Calculated properties

Compound; Space group; System; Functional; E_form [eV per atom]
BiTaO3; Fd-3m; -; r2SCAN meta-GGA; -2.15
monoclinic bismuth dioxide (BiO₂); C2/c; -; r2SCAN meta-GGA; -1.05
orthorhombic Ga1 O6 Sn1 Ta1; Pbcn; -; HSE06 hybrid DFT; -2.23
Bi12TeO20; I23; -; r²SCAN+rVV10; -1.29
ilmenite-type calcium stannate; -; -; r2SCAN meta-GGA; -2.49
Na2LaAcO2N2H2; C2/m; -; PBE0; -1.46
Co8NiCu6; P-3m1; -; r2SCAN meta-GGA; 0.01
triclinic Ir2 Ru3 V1; P1; -; r2SCAN meta-GGA; -0.29
rhombohedral Ca3 Hf5 N10 Zr2; R3̄m; -; r2SCAN meta-GGA; -1.87
trigonal As2 S9; P321; -; r²SCAN+rVV10; 0.02
triclinic C15 Cu1 N20 Ti40; P1̄; non-spin-polarized; r2SCAN meta-GGA; -1.44
triclinic B1 C3 Cl3 O6; P1; -; r²SCAN+rVV10; -1.29
ZnGa2SnAs4; I-42m; -; r2SCAN meta-GGA; -0.35
orthorhombic As1 Cd1 P1; I2₁2₁2₁; -; r2SCAN meta-GGA; -0.15
rhombohedral Cd1 Hf1 N2; R3̄m; -; r²SCAN+rVV10; -1.03
monoclinic Cs2 Mg2 O12 Pt1 Sb2 Ti1; P2; -; r2SCAN meta-GGA; -2.06